{"formula": "TiAl", "sg": "P4/mmm", "case": "L10 structure, in uniaxial strain normal to (110), lateral lattice held", "xc": "DFT (r2SCAN)", "length of the most stretched Ti–Ti bond at 0% tensile strain [Å]": 2.811, "length of the most stretched Ti–Ti bond at 1.2% tensile strain [Å]": 2.845, "length of the most stretched Ti–Ti bond at 3% tensile strain [Å]": 2.895, "length of the most stretched Ti–Ti bond at 6% tensile strain [Å]": 2.980, "length of the most stretched Ti–Ti bond at 9% tensile strain [Å]": 3.064}